GaSe, sheet, +1.5% uniaxial strain along a shortest lattice vector
functional: LDA
lowest q = 0 optical phonon frequency ν_opt (minus sign if imaginary): 50.41 cm⁻¹

NiPtCu6 (Fm-3m, no. 225)
functional: vdW-DF-cx
atomic volume: 12 Å3/atom

Si3C2Ge (P3m1, no. 156), at a pressure of 8 GPa
functional: PBEsol
density of states within about 0.2 eV of the Fermi energy: 0.230 states/eV per atom

MgGe2ZrO5 (P3m1, no. 156), +0.75% isotropic strain within the (0001) plane
functional: HSE06@PBE
calculated electronic band gap: 2.4 eV

Co4Ag5Sn3 (P3m1, no. 156)
functional: PBE
remark: doubtful: it includes the strain energy of another functional's geometry
formation energy from the elements: 0.3 eV/atom

Sn5Si3 (P-43m, no. 215)
functional: PBEsol
Hill-averaged shear modulus GH: 31.45 GPa
E_Hill: 79.32 GPa
single-crystal elastic constant C11: 86.17 GPa
single-crystal elastic constant C12: 39.88 GPa
single-crystal elastic constant C44: 38.62 GPa
isotropic Poisson ratio (VRH): 0.261

Mo2NbCN2 (Pm, no. 6), -1.2% isotropic strain within the (001) plane
functional: PBEsol
density of states within about 0.2 eV of the Fermi energy: 0.415 states/eV per atom
strain energy: 4.543 meV per atom
average in-plane normal stress (+ tensile, − compressive): -5.166 GPa

alpha-germanium nitride, -0.8% isotropic strain within the (0001) plane
functional: r²SCAN
total (electronic + ionic) dielectric constant: 9
measured: Ge3N4 (phase not stated): static permittivity 6.5 (film)

AuScBr4 (C2/m)
functional: HSEsol
calculated Eg (direct): 1.852 eV

Ba2Sb (I4/mmm, no. 139), +5.4% shear, axes [110] and [001]
functional: r2SCAN+rVV10
calculated electronic band gap: 0.0 eV

ZrSi5C6 (P3m1)
functional: SevenNet-0 (machine-learned potential)
atomic volume: 11 Å3/atom

PdAuSn8 (C222, no. 21)
functional: vdW-DF-C09
formation energy from the elements: -0.2 eV/atom